La3InS6 in No. 36 / r2SCAN+rVV10 / enthalpy of formation -2.09 eV per atom
Na5VO5 in No. 57 / r2SCAN meta-GGA / enthalpy of formation -2.08 eV per atom
Sc2PtAu in No. 123 / r2SCAN meta-GGA / enthalpy of formation -1.08 eV per atom
Cd2AsCl2 in No. 14 / r2SCAN+rVV10 / enthalpy of formation -0.91 eV per atom
Cs2Bi2MnS5 in No. 62 / r2SCAN+rVV10 / enthalpy of formation -0.99 eV per atom
Rb2GeOSeS in No. 12 / r2SCAN+rVV10 / enthalpy of formation -1.38 eV per atom
TlAlOS in No. 29 / r2SCAN+rVV10 / enthalpy of formation -1.79 eV per atom
RhPdBi2 in No. 164 / r2SCAN meta-GGA / enthalpy of formation -0.23 eV per atom